{"compound": "dimerized Si0.5Ge0.5(100) (2×1) with one H adsorbed on every dimer atom", "system": "recoil ejection of SiH from the surface, kick 50° from the outward normal at a random open azimuth to the group SiH as a whole, which has 3 Si-Ge bonds to the surface and whose Si lies 1.47 Å below the highest atom, 1.22 nm² cell at 0 K, one trajectory after a recoil of 8.626 eV", "method": "r2SCAN molecular dynamics", "potential energy gained by the system at time 144.02 fs [eV]": 6.32}
{"compound": "near-interface oxygen vacancy in a-La2O3/a-HfO2", "system": "within a-HfO2, 5.4 Å beyond interface 1, first shell of 3 Hf", "method": "HSE06", "remark": "one site in one model; shallow levels aren't counted; a lower structure may be missing", "stable charge state at the VBM of amorphous La2O3 [e]": 2, "q at E_F = E_CBM of amorphous La2O3 [e]": -2}
{"compound": "cleavage of the B–O bond in the borosilicate glass model cluster B(OH)2–OSi(OH)3 by aqueous F⁻", "system": "extra explicit waters: 4, etchant: 1 M, mechanism: associative", "method": "B3LYP-D4/C-PCM", "remark": "this method missed its lab check", "G(top) − G(bottom) at 25 °C for the two points that set the ωB97M-V barrier [kJ mol⁻¹]": 60.0}
{"compound": "(112) symmetric tilt grain boundary about the [1-10] axis in θ-CuAl2, with W replacing Al", "system": "GB solute coverage = 1.21 atoms nm⁻²", "method": "LAK + Landauer transport", "remark": "the same calculation in r2SCAN missed its lab check on pure metals' clean boundaries; may include another fault beside the boundary; a lower structure may exist; may not be converged", "solute-induced increase in specific grain boundary resistance [fΩ m²]": 0.323, "RA product [fΩ m²]": 0.935, "average electron reflection coefficient [%]": 47.7, "ballistic Landauer conductance per unit area [×10¹⁵ S/m²]": 0.5097}
{"compound": "wurtzite GaN", "system": "P–Ca defect pair (P_N–Ca_Ga), spin-polarized, total moment 0 μB at charge state +1 and 1 μB at charge state 0, not the lowest-energy structure but a metastable one at charge state +1", "method": "HISS", "remark": "it has rearranged away from the named sites; a lower electronic state was found; one vibration describes it poorly; such barriers missed their lab check, and real ones can be far lower", "classical electron capture barrier at charge +1 from the configuration coordinate diagram [eV]": 0.00, "classical hole capture barrier at charge 0 from the configuration coordinate diagram [eV]": 0.45}
{"compound": "Al substituting for Si in a stack of a-HfO2 and a-SiO2 between TiN(001) electrodes, with 1.7 extra O per nm²", "system": "2.9 Å from the electrode's outer plane at interface 2 (with the amorphous SiO2), at a site bonded to 4 O, 8.6×10¹³ per cm²", "method": "PBEsol", "remark": "one site in one model; not checked against measurements", "formation energy at the electrode's Fermi level (against fcc Al and Si) [eV]": -0.31}
{"compound": "GaAlSb2", "space_group": "P-4m2", "system": "Na on Ga's site, an ordered alloy", "method": "r2SCAN+rVV10 with HSE06 band edges", "remark": "spin-orbit coupling matters here, and is left out; may be too deep; only probably shallow", "charge-state transition level (0/-1) referenced to the VBM [eV]": 0.07, "charge-state transition level (0/-1) under the CBM [eV]": 1.02}
{"compound": "gaseous PH(NEtMe)2", "system": "name: bis(ethylmethylamino)phosphine", "method": "G0W0@ωB97X-D3(BJ)//ωB97X-D3(BJ)", "remark": "not checked against measurements", "E_B of occupied level 15 (numbered from the HOMO, degenerate levels grouped) [eV]": 20.7, "E_B of occupied level 16 (numbered from the HOMO, degenerate levels grouped) [eV]": 21.8, "E_B of occupied level 17 (numbered from the HOMO, degenerate levels grouped) [eV]": 22.4, "E_B of occupied level 18 (numbered from the HOMO, degenerate levels grouped) [eV]": 24.0, "E_B of occupied level 19 (numbered from the HOMO, degenerate levels grouped) [eV]": 27.6, "E_B of occupied level 20 (numbered from the HOMO, degenerate levels grouped) [eV]": 28.2}
{"compound": "dissociation of adsorbed SiHCl3 into adsorbed SiHCl2 and Cl on O-covered, Si-terminated tetragonal WSi2(112) (12.9 O nm⁻²)", "system": "surface cell area 1.24 nm²", "method": "r2SCAN+rVV10//rev-vdW-DF2", "remark": "the same calculation in rev-vdW-DF2 missed its lab check on clean surfaces' barriers; the surface itself rearranges; may include a further rebuilding of the surface; the barrier may be too low, as DFT didn't follow the whole path", "forward barrier E_a,fwd, referenced to the adsorbed reactant [eV]": 1.46, "E_a,rev (from separately adsorbed products) [eV]": 1.96, "TS energy vs. gas-phase reactant [eV]": 0.91}
{"compound": "bare Rh(111) surface", "system": "ordered monolayer of the alcohol C8H18O (R-OH → RO* + ½ H2, R = octyl), Γ = 4.6 molecules nm⁻², 2/cell", "method": "BEEF-vdW on rev-vdW-DF2 geometries", "remark": "this kind of calculation missed its lab check; such changes were mostly too negative", "work function shift ΔΦ on coating [eV]": -1.36}
{"compound": "aqueous cleavage of the Si-Si bond of SiH(OH)-Si on an edge of a ten-atom cage cut from silicon and capped with H, as on a (100) face (a cluster model of silicon) by acid hydrolysis with H3O⁺", "system": "3 additional explicit water molecules, 1 M etchant, direct pathway without an adduct, not the lowest path found", "method": "r2SCAN-D4/SMD//B3LYP-D4", "remark": "this method missed its lab check; probably too high, as the hydronium must stay beside the bond", "Gibbs free energy barrier at 25 °C (largest rise from the reactants or any preceding minimum) [kJ mol⁻¹]": 142.0}
{"compound": "bare Ag(111) surface", "system": "ordered monolayer of the phosphonic acid C11H25O4P (R-PO(OH)2 → RPO3H* + ½ H2, R = 11-hydroxyundecyl), Γ = 3.47 molecules nm⁻², 1/cell", "method": "rev-vdW-DF2", "remark": "this kind of calculation missed its lab check", "ML thickness (top atom of uncoated substrate to top atom of film, leaving out H) [Å]": 12.1}
{"compound": "fluorinated monoclinic HfO2(001) surface with 7.6 bridging F atoms per nm²", "system": "C atom (bonded to O and Mo; one of 6 alike) of intact adsorbed Mo(CO)6, coverage 0.95 × 10¹⁴ cm⁻²", "method": "PBEsol ΔSCF on r2SCAN+rVV10 geometries", "remark": "not checked against measurements; one of several forms of this termination; the surface is metastable, as it has a lower form", "C 1s binding energy shift referenced to the C bonded to O and Mo in gas-phase hexacarbonylmolybdenum [eV]": 0.10}
{"compound": "NbSi2", "space_group": "P6222", "system": "Pd on Si's site, rich limits set by the pure elements or spontaneous vacancies, ignoring other compounds", "method": "r²SCAN", "remark": "not checked against measurements", "heat of solution of bulk palladium at the Nb-rich limit [eV]": 0.33, "heat of solution of bulk palladium at the Si-rich limit [eV]": 1.13}
{"compound": "gaseous AuMe(PF3)", "system": "name: methyl(trifluorophosphine)gold", "method": "binary-encounter-Bethe (BEB) theory on G0W0 levels//ωB97X-D3(BJ)", "remark": "not checked against measurements", "⟨σ_ion v⟩ for Maxwellian electrons at kT_e = 2 eV [m³/s]": 3.5e-16, "⟨σ_ion v⟩ for Maxwellian electrons at kT_e = 3 eV [m³/s]": 2.9e-15, "⟨σ_ion v⟩ for Maxwellian electrons at kT_e = 5 eV [m³/s]": 1.9e-14, "⟨σ_ion v⟩ for Maxwellian electrons at kT_e = 10 eV [m³/s]": 9.9e-14}
{"compound": "PtSi", "space_group": "Pnma", "system": "(101) surface, MnP-type structure, axes b < a < c, 16.3 Å slab, relaxed in the 1×1 cell, cut between atomic planes 0.78 Å apart, with Si outermost on both sides, for the Si atom 0.28 Å below the outermost atom", "method": "r²SCAN", "remark": "in r2SCAN the structure is unstable, or nearly so, even before it's strained", "out-of-plane displacement Δz from the bulk site (positive outward) [Å]": 0.11, "displacement parallel to the surface from the ideal bulk site [Å]": 0.11, "Bader effective charge Q [e]": 0.86, "minimum Si-Pt distance [Å]": 2.473}
{"compound": "gaseous In(EtCp)Me", "system": "name: (ethylcyclopentadienyl)(methyl)indium", "method": "G0W0@ωB97X-D3(BJ)//ωB97X-D3(BJ)", "remark": "not checked against measurements", "E_B of occupied level 7 (numbered from the HOMO, degenerate levels grouped) [eV]": 12.0, "E_B of occupied level 8 (numbered from the HOMO, degenerate levels grouped) [eV]": 12.7, "E_B of occupied level 9 (numbered from the HOMO, degenerate levels grouped) [eV]": 13.1, "E_B of occupied level 10 (numbered from the HOMO, degenerate levels grouped) [eV]": 13.2, "E_B of occupied level 11 (numbered from the HOMO, degenerate levels grouped) [eV]": 13.8, "E_B of occupied level 12 (numbered from the HOMO, degenerate levels grouped) [eV]": 14.5}
{"compound": "beta-Ga2O3", "space_group": "C2/m", "system": "Au on Ga's site, octahedral Ga site, neutral, 1e20 defects/cm³, averaged over directions", "method": "r2SCAN + T-matrix and Boltzmann transport", "remark": "this method missed its lab check", "κ_lat at 300 K with the defects modeled as pure mass disorder [W m-1 K-1]": 15.4, "lattice thermal conductivity κ_L at 300 K including only the force-constant perturbation of the defect [W m-1 K-1]": 16.8}
{"compound": "HfB2", "space_group": "P6/mmm", "system": "Pt on Hf's site, rich limits set by the pure elements or spontaneous vacancies, ignoring other compounds", "method": "RPBE on r2SCAN geometries", "remark": "not checked against measurements; may not be converged with the cell's size", "heat of solution of bulk platinum at the Hf-rich limit [eV]": 5.33, "heat of solution of bulk platinum at the B-rich limit [eV]": 2.40}
{"compound": "diamond-cubic Ge", "space_group": "Fd-3m", "system": "In–Ga defect pair (In_Ge–Ga_Ge), spin state with total moment 0 μB for defect charge 0 and 1 μB for defect charge -1", "method": "HISS + one-dimensional multiphonon theory with HSE06 coupling", "remark": "the pair isn't bound at some charges; from an extrapolated curve; near or past the s-wave limit, so it only shows fast capture; such values missed their lab check badly, and real capture can be far faster", "direct multiphonon hole capture cross-section at 300 K, charge state -1 [cm²]": 2.3e-13}
{"compound": "gaseous Y(NEtMe)2(OH)⁻", "system": "doublet, anion of: bis(ethylmethylamido)(hydroxo)yttrium", "method": "ωB97X-D3(BJ)", "Y–N interatomic distance (central atom to ligand) [Å]": 2.215, "distance between Y and O [Å]": 2.065, "angle subtended at Y by two N atoms [deg]": 107, "minimum bond angle θ(N–Y–O) [deg]": 105, "max. bond angle N-Y-O [deg]": 113}
{"compound": "polar o-HfO2 with 6.25% of the cations replaced by Mg and 3.12% of the O sites left vacant as compensation", "system": "(111) film, 0% biaxial strain, Hf30Mg2O62 SQS cell, homogeneous polarization switching with polar and spacer layers interchanged", "method": "HSE06 on r2SCAN+rVV10 geometries", "remark": "not checked against measurements; the band's highest image may be no saddle; another path to the same state is lower", "ferroelectric switching energy barrier [meV per formula unit]": 69.6}
{"compound": "6-layer stack of BN in Ab Ca Bc Ca Ab Bc stacking", "system": "stacking written from the bottom layer up, anion sites capitalized", "method": "rev-vdW-DF2", "remark": "not checked against measurements", "⟨φ⟩_2 − ⟨φ⟩_1 (layer averages of the electrostatic potential at the atoms, numbered from the lowest layer) [mV]": -108.0, "⟨φ⟩_3 − ⟨φ⟩_2 (layer averages of the electrostatic potential at the atoms, numbered from the lowest layer) [mV]": -134.9, "⟨φ⟩_4 − ⟨φ⟩_3 (layer averages of the electrostatic potential at the atoms, numbered from the lowest layer) [mV]": 136.8, "⟨φ⟩_5 − ⟨φ⟩_4 (layer averages of the electrostatic potential at the atoms, numbered from the lowest layer) [mV]": 139.9, "⟨φ⟩_6 − ⟨φ⟩_5 (layer averages of the electrostatic potential at the atoms, numbered from the lowest layer) [mV]": 108.0}
{"compound": "ZrHfO4", "space_group": "Pc", "system": "Ta–Sc defect pair (Ta_Hf–Sc_Hf), polar orthorhombic phase, Hf and Zr in alternate (001) planes, charge +1, spin 1/2, about C1 symmetry, nucleus: O with 1 Hf at 2.02 Å, 1 Zr at 2.13 Å and 1 Sc at 2.15 Å, 2.68 Å from the atom with the most spin", "method": "HSE06", "¹⁷O isotropic hyperfine coupling constant [MHz]": -7.58, "electron–nuclear dipolar coupling constant T for ¹⁷O (A∥ = A_iso + 2T) [MHz]": -8.55, "e²qQ/h for ¹⁷O [MHz]": -0.86, "η": 0.85, "site spin magnetisation (Voronoi-cell integration) [electrons]": 0.048, "s-orbital spin population in the atom's PAW sphere [electrons]": 0.001}
{"compound": "C on O's site with added H near the interface of amorphous Al2O3 on amorphous InGaZn4O7", "system": "6.6 Å into the amorphous InGaZn4O7 from interface 1", "method": "HSE06", "remark": "one site in one model; the passivant doesn't stay bonded at the defect", "total spin magnetic moment (q = +2) [μ_B]": 1, "Hirshfeld spin population of the most spin-polarized atom, C, charge state +2 [μ_B]": 0.45}
{"compound": "3C-SiC", "system": "substitutional Zn on the Si site (Zn_Si), 3C polytype, charge -1, spin 1/2, about C3v symmetry, nucleus: C with 4 Si at 1.88 to 1.90 Å, 2.93 Å from the atom with the most spin, mean of 3 alike", "method": "PBEsol on HSE06 geometries", "A_iso(¹³C) [MHz]": 10.0, "axial component b of the carbon-13 hyperfine tensor (A∥ = a + 2b) [MHz]": 4.99, "site spin magnetisation (Voronoi-cell integration) [electrons]": 0.046}
{"compound": "low-cristobalite SiO2(101) with 4.9 single silanol groups per square nanometre", "system": "reaction O-WF5* + N2H4 → O-WF4(NHNH2)* + HF (co-reactant's ligand exchange; following O-H* + WF6 → O-WF5* + HF; the grafted W is bonded to one O of the surface), 1.63 nm² surface cell", "method": "transition-state theory on ωB97M-V//r2SCAN+rVV10", "remark": "r2SCAN+rVV10 missed its lab check on barriers; a higher saddle may lie on the way; a lower path may exist", "base-10 logarithm of the rate constant (s⁻¹) at 300 °C, with the adsorbed state as the initial state": 0.0, "base-10 logarithm of the rate constant (s⁻¹) at 400 °C, with the adsorbed state as the initial state": 1.6}
{"compound": "silicon-rich amorphous SiN:H network in which H makes up 13% of the atoms (Si52N56H16 cell)", "system": "reaction Si-Si + HCl → Si-Cl + H-Si of one molecule with one Si-Si bond, typical 2.44 Å Si–Si bond, attacked Si bonded to 3 N and 1 Si, leaving Si to 3 N and 1 Si at angles 90°, 114°, 119° to the bond, molecule adjacent but unreacted", "method": "r2SCAN+rVV10", "remark": "the glass is a bond-switching model", "Si–Si distance between the attacked center and the leaving atom [Å]": 2.59, "distance between the attacked Si and the Cl of the molecule [Å]": 2.80, "distance between the Cl of the molecule and the transferred H [Å]": 1.31, "separation between the departing silicon and the hydrogen being transferred [Å]": 2.54}
{"compound": "bond scission in Mo(C6H6)(CO)3* to give Mo(CO)3* and C6H6* on Mo(110) with a pre-existing NH adlayer of density 9.1 nm⁻²", "system": "surface cell area 1.75 nm²", "method": "rev-vdW-DF2", "remark": "this method missed its lab check on clean surfaces' barriers; counts from the reactant's rearranged layer; the top may be too high, as its layer is in a higher form than the reactant's; only an estimate, as no saddle converged; the clean surface's value is doubtful", "transition-state energy relative to that on the clean surface, both referenced to the gas phase [eV]": 2.54}
{"compound": "V_O + 2 F near the a-La2O3/a-SiO2 interface", "system": "0.5 Å into the a-La2O3 from interface 1", "method": "HSE06", "remark": "one site in one model; not checked against measurements", "binding energy against dissociation into 2 free F atoms (positive = bound), with charge 0 conserved [eV]": 11.57, "E_b relative to 2 free F atoms (positive if bound), E_F at midgap of a-La2O3 [eV]": 11.57, "E_b relative to 2 free F atoms (positive if bound), E_F at the CBM of a-La2O3 [eV]": 13.77}
{"compound": "InAl3P4", "space_group": "P-43m", "system": "interstitial Mo, an ordered alloy", "method": "HSE06", "minimum Mo–P interatomic distance in charge state +3 [Å]": 2.64, "minimum Mo–Al interatomic distance in charge state +2 [Å]": 2.56, "minimum Mo–Al interatomic distance in charge state +1 [Å]": 2.54, "minimum Mo–Al interatomic distance in charge state 0 [Å]": 2.52}
{"compound": "surface reaction SiH2I2* → SiH2I* + I* over CoSi(100) (Co/Si termination) at an acac coverage of 2.6 per nm²", "system": "1.56 nm² cell, acac: acetylacetonate", "method": "optB88-vdW//rev-vdW-DF2", "remark": "not checked against measurements; it may split as it lands; the layer rearranges into a higher form than its reference, and a lower one may exist", "reaction energy E_rxn, non-interacting separate adsorbates [eV]": -0.08}